Computed values

* ZnCdMnNbO6 (P1, triclinic), ↑↓↑↓ spin stacking of (001) planes: r2SCAN+rVV10 (remark: doubtful: it includes the strain energy of another functional's geometry) energy relative to the ferromagnetic start -0.57 meV per Mn atom
* calcium titanium sulfide (Pm-3m, cubic): WC bulk modulus 83 GPa
* MgCdHg2Te4 (P3m1, trigonal): MACE-MPA-0 (machine-learned potential) volume 36 Å³/atom
* GeBi2S4 (I-4m2): PET-OMAD-S (machine-learned potential) formation energy -0.3 eV/atom
* HfNbCSn (P-3m1): r2SCAN density of states within about 0.2 eV of the Fermi level 0.337 states/eV per atom
* tetragonal silver indium selenide, +0.5% (110) biaxial strain: r2SCAN calculated smallest direct gap 0.371 eV; vs measured: unstrained AgInSe2 (I-42d): band gap 1.18 eV
* CuNbS3 (R-3, rhombohedral): PBEsol (remark: doubtful: two programs disagree under PBEsol) refractive index at 589 nm 2.623
* SnGeSi2O8 (Pm), on the lattice of TiGeSi2O8: DD-r2SCANH calculated smallest direct gap 6.296 eV